Calculated properties

Tb incorporated on the Cu sublattice in Cu$_{3}$NbS$_{2}$Se$_{2}$ (space group Cmm2) (4c position, (x, y, z) = (0.25, 0.25, 0.48)) was studied in HSE06 (remark: further charges may be stable; 4f levels left out), where its (+1/+2) defect level above the top of the valence band equals 0.81 eV, its (+1/+2) defect level below the bottom of the conduction band equals 1.51 eV, its (0/+1) defect level above the top of the valence band equals 1.68 eV and its (0/+1) defect level below the bottom of the conduction band equals 0.64 eV.
Within r2SCAN+rVV10 with HSE06 band edges, O vacancy in Rb2K2OI2 (space group I4/mmm) (remark: further charges may be stable) is found to have a (+1/+2) defect level above the top of the valence band of 0.45 eV, a (+1/+2) defect level below the bottom of the conduction band of 1.99 eV, a (0/+1) defect level above the top of the valence band of 2.15 eV and a (0/+1) defect level below the bottom of the conduction band of 0.29 eV.